Computed values

Formula	Case	Functional	Remark	Sn 3d5/2 CLS relative to Sn with 4 N neighbors in gaseous Sn(N(CH3)2)4 [eV]	Initial-state part of the Sn 3d5/2 shift (relative to Sn bonded to 4 N in gaseous Sn(NMe2)4) [eV]	Final-state (screening) part of the Sn 3d5/2 shift (relative to Sn bonded to 4 N in gaseous Sn(NMe2)4) [eV]
(-111)-oriented monoclinic ZrO2 after surface hydroxylation (4.5 × 10¹⁴ OH/cm² in bridging sites)	Sn atom (bonded to 4 N, and to O of the surface) of intact adsorbed Sn(NMe2)4, coverage 0.75 × 10¹⁴ cm⁻²	r²SCAN ΔSCF on r²SCAN+rVV10 geometries	not checked against measurements; a bond of the surface opens	-0.48	0.54	-1.02